MoSe₂/WSe₂/WSe₂ trilayer with AbA BaB AcA stacking (bottom to top), bottom-up stacking notation, uppercase anions, strained into a commensurate 1×1 cell; rev-vdW-DF2 (remark: not checked against measurements; sensitive to the choice of valence shells); interlayer binding energy (per interface) 22.67 meV/Å²
adsorbed Al monomer on compressively strained Rh(111) (3%, biaxial); DFT (PBEsol) (remark: not checked against measurements); hopping diffusion barrier in the easiest direction 0.157 eV
Ni at the Σ11(113)[11̄0] STGB in bcc Mo, number of solute atoms per unit GB area = 1.01 nm⁻²; DFT (PBEsol) (remark: the same calculation in r2SCAN missed its lab check); segregation energy from its most stable site in bulk Mo (negative if bound) (most stable site) -1.40 eV
amorphous gallium zinc oxide with an atomic Ga:Zn ratio of 1:1, O atom (neighbours Ga at 1.80 Å (which has 4 O), Zn at 1.94 Å (5 O), Zn at 1.96 Å (4 O)), pristine, quenched model 2, 1 eV broadening, energies calibrated against the measured ZnO peak; r²SCAN with half a core hole (remark: not checked against measurements; a learned potential made the glass); peak cross-section of the O K-edge absorption (1st of 3 peaks) 0.96 Mb; peak cross-section of the O K-edge absorption (2nd of 3 peaks) 0.85 Mb; peak cross-section of the O K-edge absorption (3rd of 3 peaks) 0.69 Mb
monoclinic Ga₂O₃, Cl replacing O neighboring Li replacing Ga (Cl_O–Li_Ga), charge 0, spin 1/2, on the Ga site with 4 O at a mean 1.84 Å and the O site with 3 Ga at a mean 1.91 Å, about C1 symmetry, nucleus: O with 3 Ga at 1.86 to 2.02 Å, 2.45 Å from the atom with the most spin; hybrid DFT (HSE06); principal ¹⁷O hyperfine value (smallest in size) -11.7 MHz; principal ¹⁷O hyperfine value (middle in size) -11.7 MHz; principal ¹⁷O hyperfine value (largest in size) -94.3 MHz; core-polarization part of the isotropic ¹⁷O hyperfine coupling 23.4 MHz
corundum (Al₂O₃), C replacing O neighboring C replacing O (C_O–C_O), charge 0, spin 1, about C1 symmetry, nucleus: C with 1 C at 1.43 Å and 3 Al at 1.94 to 2.06 Å, part of the defect and with the most spin; PBEsol on HSE06 geometries; isotropic ¹³C hyperfine coupling a 10.4 MHz; axial ¹³C hyperfine coupling b (A∥ = a + 2b) -16.2 MHz; net spin on the atom (in its Voronoi cell) 0.668 electrons
aqueous [Fe(C2H4NO2)2(H2O)2], octahedral, quintet, ligand bound by 2 amine N and 2 carboxyl O; ligand, in any protonation state: glycinate; ωB97M-V/SMD//B3LYP-D4 with no outer waters; intrinsic atomic orbital charge on Fe 1.39 e; mean intrinsic atomic orbital charge per glycinate ligand -0.77 e; mean intrinsic atomic orbital charge per water ligand 0.08 e; intrinsic atomic orbital charge on the most positive H 0.429 e; spin population on Fe 3.77
gaseous AgF2, name: silver difluoride; G0W0@ωB97X-D3(BJ)//ωB97X-D3(BJ) (remark: not checked against measurements); binding energy of occupied level 1 (counted from the highest, with levels of like energy grouped) 12.8 eV; binding energy of occupied level 2 (counted from the highest, with levels of like energy grouped) 12.9 eV; binding energy of occupied level 3 (counted from the highest, with levels of like energy grouped) 13.2 eV; binding energy of occupied level 4 (counted from the highest, with levels of like energy grouped) 13.8 eV; binding energy of occupied level 5 (counted from the highest, with levels of like energy grouped) 14.3 eV; binding energy of occupied level 6 (counted from the highest, with levels of like energy grouped) 15.5 eV
reactant complex of the gas-phase insertion MoHCp(CO)3 + SiH2 → Mo(SiH3)Cp(CO)3, spin-zero state; ωB97M-V//ωB97X-D3(BJ) (remark: not checked against measurements); enthalpy at 298 K relative to the separated reactants -59.6 kJ/mol
α-cristobalite SiO₂(101) surface with 4.9 single silanol groups per nm², band of the bend of CH bonded to two C and Ru (mixed with the Si-O stretch of OH bonded to Ru and Si; the 5th highest in wavenumber of 5 such; 7 modes per cell) at the reacting site before the step O-Ru(C5H5)* + HCOOH → O-Ru(O2CH)* + CpH (earlier: RuCp2 binds at O-H and loses Cp as CpH), 1.6 nm² surface cell; DFT (PBEsol) (remark: not checked against measurements); infrared intensity (per cell, field normal to the surface) 79 km/mol
monoclinic HfO2 in P21/c, Ca on Hf's site next to interstitial F, net spin 0 μB at charge -1 and 1 μB at charge -2; HISS (remark: the same atoms are lower as another defect; it has rearranged away from the named sites; one charge is never the lowest (negative U); this method missed its lab check); transition level above valence band (-1/-2) 3.26 eV; transition level below conduction band (-1/-2) 3.31 eV
the reactant complex of the gas-phase ligand exchange Al(CH3CH(CH3)O)(CH3)2 + SiCl(CH3)3 → Al(CH3CH(CH3)O)(CH3)Cl + Si(CH3)4, singlet; r²SCAN-D4//ωB97X-D3(BJ) (remark: not checked against measurements); enthalpy at 298 K relative to the separated reactants -37.2 kJ/mol